Simulation summary

formula; system; functional; remark; result
a Ga dangling bond (backed by three N) near the interface of HfO2 on GaN(0001); 0.7 Å into the GaN from interface 1, the Ga face, (0001), of GaN against HfO2, total charge 0, reaction: Ga-H → bare Ga + H on a nearby anion; RPBE + transition-state theory with a kT/h prefactor; "one path at one site in one model; not checked against measurements"; "lg(kf/s⁻¹), ZPE-corrected, at 125 °C -8.2; lg(kf/s⁻¹), ZPE-corrected, at 400 °C 0.7"
V_O near the SiO₂/Si(001) interface, model 2; 1.4 Å into the Si from interface 1, total charge 0, reaction: Si-Si + H2S → Si-SH + H-Si; r2SCAN + transition-state theory with a kT/h prefactor; "one path at one site in one model; may include a change elsewhere in the stack; not checked against measurements"; "lg(kf/s⁻¹), ZPE-corrected, at 125 °C 0.4; lg(kf/s⁻¹), ZPE-corrected, at 400 °C 5.8; decadic logarithm of the ZPVE-corrected rate constant of the reverse reaction in s⁻¹ at 125 °C -6.8; decadic logarithm of the ZPVE-corrected rate constant of the reverse reaction in s⁻¹ at 400 °C 1.5"
an O vacancy near the interface of amorphous Al2O3 on β-Ga2O3(-201); 1.0 Å into the amorphous Al2O3 from interface 2, total charge 0, reaction: the O vacancy + H2 → 2 H on its cations; HSE06 + transition-state theory with a kT/h prefactor; "one path at one site in one model; not checked against measurements"; "lg(kf/s⁻¹), ZPE-corrected, at 125 °C 0.4; lg(kf/s⁻¹), ZPE-corrected, at 400 °C 5.8; decadic logarithm of the ZPVE-corrected rate constant of the reverse reaction in s⁻¹ at 125 °C -22.6; decadic logarithm of the ZPVE-corrected rate constant of the reverse reaction in s⁻¹ at 400 °C -7.9"
O vacancy near the interface of monoclinic HfO₂(001) on amorphous SiO₂; 2.2 Å into the amorphous SiO2 from interface 1, total charge 0, reaction: among the atoms of Si-Si + HCl, a step that breaks Si-Si and Cl-H and forms Hf-Cl, Hf-O, Si-Cl, Si-O and Si-H; HSE06 + transition-state theory with a kT/h prefactor; "one path at one site in one model; a more direct path may be much lower; HSE06 and r2SCAN have different tops; r2SCAN's zero-point terms may not suit the hybrids; not checked against measurements"; "lg(kf/s⁻¹), ZPE-corrected, at 125 °C 1.3; lg(kf/s⁻¹), ZPE-corrected, at 400 °C 6.3; decadic logarithm of the ZPVE-corrected rate constant of the reverse reaction in s⁻¹ at 125 °C -25.5; decadic logarithm of the ZPVE-corrected rate constant of the reverse reaction in s⁻¹ at 400 °C -9.6"
ordinary Si–O bond near the interface between the SiO₂ film and Si₀.₅Ge₀.₅(001) strained to match Si; 0.8 Å into the amorphous SiO2 from interface 1, total charge 0, reaction: among the atoms of Si-O + H2O, a step that breaks O-H and forms Si-O, Si-O and O-H; HISS + transition-state theory with a kT/h prefactor; "one path at one site in one model; a more direct path may be much lower; not checked against measurements"; "lg(kf/s⁻¹), ZPE-corrected, at 125 °C -15.8; lg(kf/s⁻¹), ZPE-corrected, at 400 °C -3.8; decadic logarithm of the ZPVE-corrected rate constant of the reverse reaction in s⁻¹ at 125 °C 2.6; decadic logarithm of the ZPVE-corrected rate constant of the reverse reaction in s⁻¹ at 400 °C 7.1"
regular Ga–O bond near the Al₂O₃/GaN(0001) interface; 0.1 Å into the amorphous Al2O3 from interface 1, the Ga face, (0001), of GaN against Al2O3, total charge 0, reaction: among the atoms of Ga-O + HF, a step that breaks Ga-O, Al-F, O-H and Al-F and forms Ga-F, O-H, O-Al and O-Al; r2SCAN + transition-state theory with a kT/h prefactor; "one path at one site in one model; a more direct path may be much lower; not checked against measurements"; "lg(kf/s⁻¹), ZPE-corrected, at 125 °C -11.7; lg(kf/s⁻¹), ZPE-corrected, at 400 °C -1.4; decadic logarithm of the ZPVE-corrected rate constant of the reverse reaction in s⁻¹ at 125 °C 5.0; decadic logarithm of the ZPVE-corrected rate constant of the reverse reaction in s⁻¹ at 400 °C 8.5"
threefold-coordinated Si atom with one dangling bond and three O neighbours, near the interface between SiO₂ and Si₀.₇₅Ge₀.₂₅(110) strained to the Si lattice; 4.3 Å into the amorphous SiO2 from interface 2, total charge 0, reaction: Si• + HCl → Si-Cl + H; HSE06 + transition-state theory with a kT/h prefactor; "one path at one site in one model; an end point may not be fully relaxed; a higher saddle may be missing; not checked against measurements"; "lg(kf/s⁻¹), ZPE-corrected, at 125 °C 3.6; lg(kf/s⁻¹), ZPE-corrected, at 400 °C 7.6; decadic logarithm of the ZPVE-corrected rate constant of the reverse reaction in s⁻¹ at 125 °C -9.5; decadic logarithm of the ZPVE-corrected rate constant of the reverse reaction in s⁻¹ at 400 °C -0.1"
unsaturated bond on a Si atom bonded to three other Si atoms, close to the interface of HfSiO₄ on Si(001); 0.5 Å into the Si from interface 2, the lower (001) face of Si against HfSiO4, total charge 0, reaction: Si-Cl + H2O → Si-OH + HCl; r2SCAN + transition-state theory with a kT/h prefactor; "one path at one site in one model; more than one step, with one saddle converged; not checked against measurements"; "lg(kf/s⁻¹), ZPE-corrected, at 125 °C -4.0; lg(kf/s⁻¹), ZPE-corrected, at 400 °C 3.1"
a Ge dangling bond (backed by three O) near the interface of GeO2 on Ge(001); 3.7 Å into the amorphous GeO2 from interface 2, total charge 0, reaction: Ge• + H2O → Ge-OH + H; RPBE + transition-state theory with a kT/h prefactor; "one path at one site in one model; the released atom ends up bonded, not free; the reactants have a lower arrangement; not checked against measurements"; "lg(kf/s⁻¹), ZPE-corrected, at 125 °C -6.2; lg(kf/s⁻¹), ZPE-corrected, at 400 °C 1.8"
dangling bond on an N atom bonded to two Ga and one Al, near Si₃N₄/polar-Al₀.₂₅Ga₀.₇₅N interfaces; 0.8 Å into the Al0.25Ga0.75N from interface 2, the N face, (000-1), of Al0.25Ga0.75N against Si3N4, total charge 0, reaction: N-H → bare N + H on a nearby anion; r2SCAN + transition-state theory with a kT/h prefactor; "one path at one site in one model; not checked against measurements"; "lg(kf/s⁻¹), ZPE-corrected, at 125 °C -6.9; lg(kf/s⁻¹), ZPE-corrected, at 400 °C 1.4; decadic logarithm of the ZPVE-corrected rate constant of the reverse reaction in s⁻¹ at 125 °C 4.3; decadic logarithm of the ZPVE-corrected rate constant of the reverse reaction in s⁻¹ at 400 °C 8.0"
O vacancy close to the SiO₂/Al₀.₂₅Ga₀.₇₅N interface for the two polar orientations of Al₀.₂₅Ga₀.₇₅N; 3.0 Å into the amorphous SiO2 from interface 1, the metal face, (0001), of Al0.25Ga0.75N against SiO2, total charge +1, reaction: Si-H-Si → Si-Si + H on a nearby anion; HSE06 + transition-state theory with a kT/h prefactor; "one path at one site in one model; not checked against measurements"; "lg(kf/s⁻¹), ZPE-corrected, at 125 °C -10.1; lg(kf/s⁻¹), ZPE-corrected, at 400 °C -0.4; decadic logarithm of the ZPVE-corrected rate constant of the reverse reaction in s⁻¹ at 125 °C -4.7; decadic logarithm of the ZPVE-corrected rate constant of the reverse reaction in s⁻¹ at 400 °C 2.7"
non-defective O atom near the interface of amorphous Al₂O₃ on ZnO(112̄0); 5.3 Å into the amorphous Al2O3 from interface 2, total charge +1, reaction: among the atoms of O-H, a step that breaks O-Al, Al-O, Al-O, Al-O and O-H and forms O-H, Al-O, Al-O, Al-O, Al-O and Al-O; HISS + transition-state theory with a kT/h prefactor; "one path at one site in one model; a more direct path may be much lower; HSE06 and r2SCAN have different tops; not checked against measurements"; "lg(kf/s⁻¹), ZPE-corrected, at 125 °C -4.0; lg(kf/s⁻¹), ZPE-corrected, at 400 °C 3.1"
regular La–O bond near the interface between amorphous HfO₂ and amorphous La₂O₃ on top of it; 0.9 Å into the amorphous HfO2 from interface 1, total charge 0, reaction: La-O + H2 → La-H + H-O; HSE06 + transition-state theory with a kT/h prefactor; "one path at one site in one model; the H2 is bound to the site; not checked against measurements"; "lg(kf/s⁻¹), ZPE-corrected, at 125 °C 7.5; lg(kf/s⁻¹), ZPE-corrected, at 400 °C 9.9; decadic logarithm of the ZPVE-corrected rate constant of the reverse reaction in s⁻¹ at 125 °C 9.3; decadic logarithm of the ZPVE-corrected rate constant of the reverse reaction in s⁻¹ at 400 °C 11.0"
a regular Al-O bond near the interface of Al2SiO5 on GaN(0001); 1.4 Å into the amorphous Al2SiO5 from interface 1, the Ga face, (0001), of GaN against Al2SiO5, total charge 0, reaction: Al-O + H2 → Al-H + H-O; r2SCAN+rVV10 + transition-state theory with a kT/h prefactor; "one path at one site in one model; the bonds that change differ from those named; not checked against measurements"; "lg(kf/s⁻¹), ZPE-corrected, at 125 °C -19.1; lg(kf/s⁻¹), ZPE-corrected, at 400 °C -5.8; decadic logarithm of the ZPVE-corrected rate constant of the reverse reaction in s⁻¹ at 125 °C 7.8; decadic logarithm of the ZPVE-corrected rate constant of the reverse reaction in s⁻¹ at 400 °C 10.1"
a Si dangling bond (backed by two N and one O) near the interface of Si4O5N2 on Si(001); 1.9 Å into the amorphous Si4O5N2 from interface 1, total charge 0, reaction: Si-F + H2O → Si-OH + HF; RPBE + transition-state theory with a kT/h prefactor; "one path at one site in one model; not checked against measurements"; "lg(kf/s⁻¹), ZPE-corrected, at 125 °C -12.5; lg(kf/s⁻¹), ZPE-corrected, at 400 °C -1.9; decadic logarithm of the ZPVE-corrected rate constant of the reverse reaction in s⁻¹ at 125 °C -9.5; decadic logarithm of the ZPVE-corrected rate constant of the reverse reaction in s⁻¹ at 400 °C -0.1"
near-interface Si dangling bond (back bonds: 2 Si, 1 O) in HfO₂ on Si(001); 0.4 Å into the Si from interface 1, the upper (001) face of Si against HfO2, total charge -1, reaction: Si-H + H in a bond of the channel → bare Si + H2; HISS + transition-state theory with a kT/h prefactor; "one path at one site in one model; the bonds that change differ from those named; the same calculation in HSE06 missed its lab check"; "lg(kf/s⁻¹), ZPE-corrected, at 125 °C -1.6; lg(kf/s⁻¹), ZPE-corrected, at 400 °C 4.6; decadic logarithm of the ZPVE-corrected rate constant of the reverse reaction in s⁻¹ at 125 °C 6.1; decadic logarithm of the ZPVE-corrected rate constant of the reverse reaction in s⁻¹ at 400 °C 9.1"